r2SCAN run on Y3GaO6 (space group Cmc21), at 10 GPa finished: mean atomic volume = 12.5 Å³ per atom
SevenNet-l3i5+D3(BJ) (machine-learned potential) run on Ga₃AlN₃P (space group R3m) finished: formation energy = -0.51 eV/atom
r2SCAN run on ZnGeTe₂ (space group P4/mmm) finished: formation energy = -0.12 eV/atom
PET-OMat-S (machine-learned potential) run on HfMnAu₆ (space group C2/m) (remark: without LO-TO splitting) finished: highest optical phonon frequency at Γ = 151 1/cm
rev-vdW-DF2 run on ordered Ga₀.₅Al₀.₅Te₀.₃₇₅Se₀.₁₂₅S₀.₅ (space group P3m1) finished: mean atomic volume = 25.6 Å³ per atom
PBEsol run on PbCd₂STe₂ (space group Imm2), (001)-plane biaxial strain: +0.5% finished: mean atomic volume = 34.3 Å³ per atom
HISS run on Au₃Ag₇ (space group C2/m) finished: mean atomic volume = 17.6 Å³ per atom
LDA run on Ca₂BiInS₅ (space group Cmc2₁) finished: calculated bandgap = 1.40 eV
PBEsol+SOC run on Ti2FeAuCo2Al2 (space group P-4m2) (remark: not the ground state) finished: density of electronic states g(E) within roughly 0.2 eV on either side of the Fermi level = 0.601 states/eV per atom, largest atomic spin magnetic moment = 1.020 Bohr magnetons, maximum on-site orbital magnetic moment (absolute value) = 0.025 Bohr magnetons
r2SCAN run on CsLaGe₂O₆ (space group P4/mmm) finished: length of lattice vector a = 3.937 angstrom, c-axis lattice parameter = 7.726 angstrom, crystal density = 7.116 g/cm³, mean distance to the closest neighbouring atom = 2.100 angstrom
AM05 run on Ba₂Cu₂MnO₂Se₂ (space group I4/mmm) finished: density of electronic states g(E) within roughly 0.2 eV on either side of the Fermi level = 0.355 states/eV per atom, spin polarization P close to the Fermi level = -81.89 %, largest atomic spin magnetic moment = 3.392 Bohr magnetons
MACE-MPA-0 (machine-learned potential) run on FeRuGa (space group Amm2) finished: mean atomic volume = 13.6 Å³ per atom